Computed values

## Pb on In2AsP(110)
DFT (r2SCAN) results
interfacial energy: 0.55 J/m^2

## Ti3SiC2 on CdTe(001)
DFT (r2SCAN) results
interfacial energy: -0.83 J/m^2